Compound	Space group	Case	Method	Remark	Result
Fe2CoPt2Ni3	Pmmm	at 16 GPa	DFT (r2SCAN)	-	longest Co–X distance (X = first-shell neighbor) 2.550 Å; volume change -6.141 %
MnCo2Zn3	Cmmm	+0.5% biaxial strain in the (001) plane	DFT (PBEsol)	-	longest Co–X distance (X = first-shell neighbor) 2.578 Å; strain along the (001) plane normal -0.709 %
FeCoNi2B4	Pm	+1.5% uniaxial deformation along [100]	DFT (r2SCAN)	-	longest Co–X distance (X = first-shell neighbor) 2.149 Å; strain averaged over the two transverse directions -0.488 %
CoNiAl3	Imm2	biaxial ε∥ = -0.5%, (100) plane	DFT (r2SCAN)	-	longest Co–X distance (X = first-shell neighbor) 2.436 Å; strain along the (100) plane normal 0.378 %
V3Mn2ReCo3Pt3	P-1	+1.5% biaxial strain in the (100) plane	DFT (PBEsol)	doubtful	longest Co–X distance (X = first-shell neighbor) 2.659 Å; strain along the (100) plane normal -0.891 %
Ti2Ta2CoAl7	Imm2	-	DFT (PBEsol)	-	longest Co–X distance (X = first-shell neighbor) 2.768 Å
Co6HfTaTiSi6	Fmm2	at p = 15 GPa	DFT (r2SCAN)	-	longest Co–X distance (X = first-shell neighbor) 2.174 Å; volume change -6.015 %
MnCo5Tl6	Cmmm	biaxial ε∥ = +1%, (001) plane	DFT (PBEsol)	-	longest Co–X distance (X = first-shell neighbor) 3.193 Å; strain along the (001) plane normal -1.249 %
CoGe2	C2/m	biaxial ε∥ = +2%, (001) plane	DFT (r2SCAN)	-	longest Co–X distance (X = first-shell neighbor) 2.582 Å; strain along the (001) plane normal -1.839 %
Fe2Co2Cu5Au3	Cm	biaxial ε∥ = -1%, (001) plane	DFT (PBEsol)	-	longest Co–X distance (X = first-shell neighbor) 2.880 Å; strain along the (001) plane normal 1.333 %
ZrCoNiZn	F222	-	DFT (r2SCAN)	-	longest Co–X distance (X = first-shell neighbor) 2.615 Å
FeCo2B	Pnma	biaxial ε∥ = +0.5%, (100) plane	DFT (PBEsol)	-	longest Co–X distance (X = first-shell neighbor) 2.032 Å; strain along the (100) plane normal -0.704 %